Computed values

Formula, System, Theory, Remark, Reaction barrier referenced to the separately adsorbed reactants [eV]
the reaction Rh(MeCp)(chd)* + O* → Rh(cyclo[CH2CHCHCHCHCH])(MeCp)* + OH* on Rh(211) precovered with 7.9 O per nm², "1.78 nm² cell, chd: 1,3-cyclohexadiene", RPBE//rev-vdW-DF2, "the layer rearranges into a higher form than its reference, and a lower one may exist; an adsorbate's ring lies on the surface, and has nearly left its metal", 1.18